amorphous ternary oxide containing indium and zinc in a mole ratio of 1 to 5, Zn atom (bonded to 4 O at 1.96 to 2.03 Å), melt-quench model no. 5, without defects
functional: DFT-r2SCAN
remark: such values missed their lab check; a learned potential made the glass; the sign means little, as η is near 1
C_Q(⁶⁷Zn): 7.2 MHz
η (EFG): 0.93

amorphous ternary oxide containing indium and zinc in a mole ratio of 1 to 2, Zn atom (bonded to 4 O; 3.86 Å from the defect) at interstitial H (charge -1; as H on metal; nearest metals Zn at 1.6 Å, In at 1.8 Å, Zn at 2.3 Å, Zn at 3.3 Å and In at 3.4 Å)
functional: HSE06 on r2SCAN geometries
remark: such values missed their lab check; a learned potential made the glass; usually not the lowest form at this charge; the sign means little, as η is near 1
C_Q(⁶⁷Zn): -20.4 MHz

amorphous ternary oxide containing indium and zinc in a mole ratio of 1 to 3, Zn atom (bonded to 4 O; 3.19 Å from the defect) at an O vacancy holding one H (charge -1; as H on metal; the missing O was bonded to 1 In and 3 Zn; nearest metals Zn at 1.9 Å, Zn at 2.1 Å, Zn at 2.1 Å, In at 2.2 Å and Zn at 3.1 Å)
functional: DFT-r2SCAN
remark: such values missed their lab check; a learned potential made the glass; it may ionize in a larger cell; metals trap two of the electrons, and in HSE06 such forms are almost never as stable as charge +1
C_Q(⁶⁷Zn): -20.1 MHz
η (EFG): 0.16

amorphous indium gallium zinc oxide with an atomic ratio of In:Ga:Zn = 2:1:3, Zn atom (bonded to 5 O at 1.92 to 2.40 Å), melt-quench model no. 6, without defects
functional: DFT-r2SCAN
remark: such values missed their lab check; a learned potential made the glass; the sign means little, as η is near 1
C_Q(⁶⁷Zn): -21.5 MHz
η (EFG): 0.90

amorphous ternary oxide containing gallium and zinc in a mole ratio of 1 to 5, Zn atom (bonded to 5 O; 3.72 Å from the defect) at an O vacancy (charge 0; the missing O was bonded to 1 Ga and 3 Zn; nearest metals Zn at 1.5 Å, Zn at 1.6 Å, Zn at 1.6 Å, Ga at 2.6 Å and Zn at 3.2 Å)
functional: LAK on r2SCAN geometries
remark: such values missed their lab check; a learned potential made the glass
C_Q(⁶⁷Zn): -9.2 MHz

amorphous indium gallium zinc oxide with an atomic ratio of In:Ga:Zn = 1:3:6, Zn atom (bonded to 5 O at 2.01 to 2.19 Å), melt-quench model no. 5, without defects
functional: HSE06 on r2SCAN geometries
remark: such values missed their lab check; a learned potential made the glass
C_Q(⁶⁷Zn): 12.9 MHz

amorphous ternary oxide containing gallium and zinc in a mole ratio of 1 to 2, Zn atom (bonded to 4 O; 3.94 Å from the defect) at an O vacancy holding one H (charge -1; as H on metal; the missing O was bonded to 4 Zn; nearest metals Zn at 1.8 Å, Zn at 1.8 Å, Zn at 2.0 Å, Zn at 2.2 Å and Ga at 3.1 Å)
functional: LAK on r2SCAN geometries
remark: such values missed their lab check; a learned potential made the glass; it may ionize in a larger cell; metals trap two of the electrons, and in HSE06 such forms are almost never as stable as charge +1
C_Q(⁶⁷Zn): -18.5 MHz

amorphous ternary oxide containing indium and zinc in a mole ratio of 2 to 1, Zn atom (bonded to 4 O; 2.42 Å from the defect) at interstitial H (charge +1; as a hydroxyl; nearest metals Zn at 2.3 Å, Zn at 2.4 Å, In at 2.7 Å, Zn at 2.9 Å and In at 2.9 Å)
functional: DFT-r2SCAN
remark: such values missed their lab check; a learned potential made the glass
C_Q(⁶⁷Zn): 31.9 MHz
η (EFG): 0.30

amorphous ternary oxide containing gallium and zinc in a mole ratio of 2 to 1, Zn atom (bonded to 4 O at 1.89 to 1.99 Å), melt-quench model no. 4, without defects
functional: DFT-r2SCAN
remark: such values missed their lab check; a learned potential made the glass
C_Q(⁶⁷Zn): 18.7 MHz
η (EFG): 0.33